When W in hcp Ru at the symmetric tilt grain boundary with boundary plane (10-11) and rotation axis [1-210] (one solute atom per 0.66 nm²) is calculated with RPBE (remark: only its sign in r2SCAN was checked against measurements), the change in ideal work of separation per segregant atom, Rice-Wang thermodynamic model, segregant at its most favourable site on either fracture surface (negative if embrittling) is -0.09 eV.
When the reaction H2* → 2 H* on Si-terminated CoSi2(111) precovered with 2.0 Co(Cp) per nm² (1.49 nm² cell) is calculated with rev-vdW-DF2 (remark: this method missed its lab check on clean surfaces' barriers; the clean surface was searched harder than the layer; the clean surface's cell may differ in width; the clean surface's value is doubtful; it binds differently on the clean surface), the difference in gas-referenced transition-state energy between the covered and clean surfaces (covered − clean) is 0.39 eV.
We ran optB88-vdW//rev-vdW-DF2 on CH3N(C)CH2CN(CH)CH3 adsorbed on Ni(111) (remark: the same calculation in rev-vdW-DF2 missed its lab check) and found that its E_form (ref. CH4(g), NH3(g), H2(g)) is 6.82 eV.
When the neutral hydrolysis of the Ge–H bond of SiGe in aqueous media (cluster model: GeH(SiH3)F–H) (3 further explicit waters, in pure water, associative path) is calculated with ωB97M-V/SMD//B3LYP-D4 (remark: this method missed its lab check), the electronic complexation energy (reactant complex minus separated reactants) is -25.8 kJ/mol, the electronic energy of INT (adduct) relative to infinitely separated reactants is -29.3 kJ/mol, the electronic energy of the second transition state relative to the separated reactants (Ge-H breaks and 4 H transfers) is 102.8 kJ/mol and the product complex (PC) electronic energy relative to infinitely separated reactants is -20.5 kJ/mol.
When an O atom (bonded to 1 Si at 1.65 Å and 2 In at 2.17 to 2.18 Å; 3.1 Å from the defect's centre; 0.1 Å into the amorphous InGaZnO4 from the interface) at an O vacancy with added N (charge +4; spin moment 1 μB; 0.4 Å into the amorphous SiO2 from the interface) in a stack of amorphous SiO2 on amorphous InGaZnO4 is calculated with HSE06 ΔSCF (remark: atoms' shifts narrowly missed their lab check; one small model of the interface; the mean of any spin-split line; includes a wider rearrangement of the stack; atoms move off their sites; the passivant doesn't stay bonded at the defect), the E_B(O 1s, with defect) − E_B(O 1s, same atom without defect) is 2.04 eV.
When an ordered monolayer of the carboxylic acid C11H5F17O2 (R-COOH → RCOO* + H*, R = 1H,1H,2H,2H-perfluorodecyl, H* on a surface anion) on clean monoclinic WO3(001) (1.84 molecules per nm², 1 per cell) is calculated with rev-vdW-DF2 (remark: not checked against measurements; protons moved, so the layer isn't quite the equation's product), the SAM formation energy per molecule vs the unfunctionalized surface and gas-phase precursor (negative if exothermic) is -1.95 eV and the grafting energy per unit area from the vapour onto the ungrafted surface (negative = favourable) is -3.6 eV/nm².
We ran ωB97X-D3(BJ) on gaseous ZnHBr⁺ (doublet, cation of: bromohydridozinc) and found that its zero point energy (ZPE) is 0.179 eV.
We ran harmonic transition-state theory on r2SCAN+rVV10//rev-vdW-DF2 on the bond-breaking step that turns adsorbed CHCCHCC into adsorbed CCCHCC plus hydrogen adatom on Al/Co-terminated CoAl(110) (remark: the same calculation in rev-vdW-DF2 missed its lab check on barriers; the slab's lower magnetic state isn't used) and found that its 200 °C forward rate constant, log10(k/s⁻¹) is 2.6, its 300 °C forward rate constant, log10(k/s⁻¹) is 4.5, its 400 °C forward rate constant, log10(k/s⁻¹) is 5.9 and its log10(k_rev/s⁻¹) at 300 °C, per site at unit coverages is 4.5.
When the reaction O-H* + Hf(MeCp)2Me2 → O-Hf(MeCp)2Me* + CH4 (Hf(MeCp)2Me2 = dimethylbis(methylcyclopentadienyl)hafnium) at a full inhibitor layer of butanethiol (bound by BuSH + OH* → C4H9S* + H2O; 3.3 per nm²), less one molecule per cell, on non-crystalline HfO2 with 6.7 surface OH groups per square nanometer (1.19 nm² cell) is calculated with r2SCAN+rVV10 (remark: not checked against measurements; one patch of a glass that a learned potential made), the apparent activation energy relative to the separated reactants is -0.47 eV, the surface reaction barrier starting from the adsorbed state is 0.41 eV, the ΔE‡ shift of the TS level by the inhibitor (inhibited − uninhibited, best site on each) is 0.05 eV, the reaction energy from the separated reactants to the adsorbed products is -2.64 eV and the reaction energy from the separated reactants to the separated products is -2.57 eV.
When Si-site-doped SiGe (F-43m) with 8.7×10²⁰ Al atoms per cm³ (3.7% of that sublattice) (ordered alloy, periodic array of neutral dopants, at the undoped r2SCAN lattice, no spin-orbit coupling) is calculated with LAK on r2SCAN geometries (remark: the same calculation in HSE06 missed its lab check), the calculated change in E_g on adding as many holes to the undoped host in jellium is 0.018 eV, the m*_opt (undoped host + jellium, same hole concentration) is 0.343 m_e and the unscreened plasma frequency ħω_p (undoped host, same hole density, compensating jellium) is 1.87 eV.
We ran DFT-r2SCAN on Rh_Al in AlNi (Pm-3m) (rich limits set by the pure elements or spontaneous vacancies, ignoring other compounds) (remark: not checked against measurements) and found that its Rh impurity formation energy in the Ni-rich limit, referenced to bulk Rh is -0.06 eV and its Rh impurity formation energy in the Al-rich limit, referenced to bulk Rh is 1.00 eV.
When an unsupported (111) film with a thickness of 1.15 nm, made of Al (Fm-3m) (5 atomic layers, with 7.3 O atoms/nm² adsorbed in an ordered layer on the top face) is calculated with RPBE on rescaled r2SCAN geometries, the N(E_F) per atom of the conductor is 0.421 states/(eV atom).
We ran B3LYP-D4/C-PCM with no outer waters on [Fe(C2H3N)(H2O)5]3+ in water (octahedral, sextet, ligand bound by 1 N; ligand, in any protonation state: acetonitrile) and found that its O–H bond length for the most positively charged H is 0.974 Å, its zero-point vibrational energy is 445.9 kJ/mol and its Fe coordination number is 6.
When the gas-phase dissociative electron attachment e⁻ + SiMe2(NEtMe) → SiMe2⁻ + NEtMe is calculated with r2SCAN-D4//ωB97X-D3(BJ) (remark: not checked against measurements), the thermochemical threshold E_th(0 K) is 2.29 eV.
We ran DD-PBE0 on HSE06 geometries on a nearest-neighbor B_Si–V_N pair in beta-N4Si3 (P63/m) (charge +1, spin 1/2, on the N site with 3 Si at a mean 1.73 Å, about Cs symmetry, nucleus: N with 3 Si at 1.70 to 1.76 Å, 1.7 Å from the atom with the most spin) (remark: this charge is never the stable one) and found that its isotropic part of the nitrogen-14 hyperfine tensor is 12.6 MHz, its nitrogen-14 anisotropic hyperfine parameter (A∥ − a)/2 is 1.81 MHz, its ¹⁴N quadrupole coupling constant e²qQ/h is -2.28 MHz and its ∫(ρ↑ − ρ↓) dV over the atom's Voronoi cell is 0.035 electrons.
When wz-GaN:Mg,Hf with 8.33% Mg and 8.33% Hf as percentages of all cation sites ((0001) film at -2% biaxial strain, one quasi-random Ga40Mg4Hf4N48 cell) is calculated with DFT (LDA) (remark: not checked against measurements), the longitudinal acoustic velocity along c (open circuit) is 7.53 km s⁻¹.
We ran one-shot HSE06 on r2SCAN+rVV10 orbitals and geometries on a free-standing (100) slab of tetragonal (P42/nmc) Hf0.5Zr0.5O2 with 12 cation layers (indexed on a 3.6 × 3.6 × 5.2 Å cell, Hf and Zr in alternate planes, bare) (remark: this method missed its lab check; it may have no barrier to the lower form; only metastable; the k-mesh can miss a band edge) and found that its IE from the bulk valence band edge (higher-E_vac face) is 7.75 eV and its IP (bulk VBM, lower-vacuum-level side) is 6.91 eV.
When the reaction Si-C + NH3 → Si-NH2 + H-C of one molecule with one Si-C bond in a-SiCN:H (39 at.% H, Si36N22C28H54) (at one 1.96 Å bond picked for a low transition state, with the attacked Si bonded to 1 N and 3 C, and the leaving C to 1 H and 3 Si at angles of 102°, 111° and 121° to the bond) is calculated with rev-vdW-DF2 on r2SCAN+rVV10 geometries (remark: barely checked against measurements; the glass is a bond-switching model; probably about 0.2 eV too low, to judge by coupled cluster on molecules), the ΔE‡ (relative to the separated gas molecule and glass) is 0.69 eV and the energy barrier relative to the most stable pre-reaction complex at the bond is 1.00 eV.
When a Cl atom (bonded to Si of the surface) of reacted ClF3 (split into Cl (on Si) and 3 × F (on Si)) on clean NiSi(010) surface (indexed in Pnma with b as the shortest axis) (coverage 0.89 per nm²) is calculated with PBEsol ΔSCF on r2SCAN+rVV10 geometries (remark: not checked against measurements; the thin slab distorts; the surface is metastable, as it has a lower form; other products may be lower), the Cl 2p3/2 BE shift from Cl with 3 bonded F neighbors in ClF3 vapor (WF of the adsorbate-free surface added) is -9.43 eV.
When an O atom (bonded to 1 Ga and 2 Zn; to 1 In, 1 Ga and 1 Zn without the defect; 1.55 Å from the defect) at interstitial H (charge -1; as a hydroxyl; nearest metals Ga at 2.5 Å, Zn at 2.6 Å, Zn at 2.7 Å, In at 2.7 Å and Zn at 2.8 Å) in amorphous InGaZnO4 (cooled at 270 K/ps) is calculated with DFT-r2SCAN (remark: such values missed their lab check; a learned potential made the glass; it may ionize in a larger cell; metals trap two of the electrons, and in HSE06 such forms are almost never as stable as charge +1; includes a lasting rearrangement of the glass), the NQCC C_Q for ¹⁷O is -4.35 MHz and the EFG asymmetry parameter η is 0.74.
When HCN adsorbed on W(110) is calculated with r2SCAN+rVV10//rev-vdW-DF2 (remark: the same calculation in rev-vdW-DF2 missed its lab check on binding energies), the ΔG_ads (harmonic approximation, 200 °C, 10 Pa) is -2.80 eV, the ΔG_ads (harmonic approximation, 300 °C, 10 Pa) is -2.54 eV and the ΔG_ads (harmonic approximation, 400 °C, 10 Pa) is -2.28 eV.
When tetragonal-phase (P4mm) KNbO3(001) with SrO-terminated SrVO3(001) top and bottom contacts shorted together (17 cation planes thick, ending in NbO2, cubic perovskite SrVO3 strained to fit the film, abrupt single-domain model, planes counted from the interface that the polarization points away from) is calculated with r2SCAN+rVV10 (remark: not checked against measurements), the local density of states at the Fermi energy in cation plane 1 is 0.57 per eV per cation, the local density of states at the Fermi energy in cation plane 2 is 0.0046 per eV per cation, the local density of states at the Fermi energy in cation plane 3 is 0.092 per eV per cation, the local density of states at the Fermi energy in cation plane 4 is 0.0014 per eV per cation, the local density of states at the Fermi energy in cation plane 5 is 0.086 per eV per cation and the local density of states at the Fermi energy in cation plane 6 is 0.0017 per eV per cation.
When the etch step (*CH2)2(*O)SiF + H(g) → (*CH2)(*O)SiHF + *CH2• (H• breaking the Si-C back bond, from the Si side; CH2 in place of two of the site's O neighbours) on hydroxylated (101) surface of α-cristobalite SiO2 with 4.9 single silanol groups nm⁻² (1.63 nm² cell) is calculated with rev-vdW-DF2//r2SCAN+rVV10 (remark: not checked against measurements), the E_ads before reaction (negative = bound) is -0.06 eV and the reaction energy referenced to the separated reactants is 0.13 eV.
When N on Si's site in diamond cubic Si (Fd-3m) (net spin 1 μB at charge 0 and 0 μB at charge -1) is calculated with r2SCAN + one-dimensional multiphonon theory with HSE06 coupling (remark: from an extrapolated curve; other routes probably dominate; such values missed their lab check badly, and real capture can be far faster), the direct multiphonon hole capture cross-section at 300 K, charge state -1 is 5.8e-17 cm².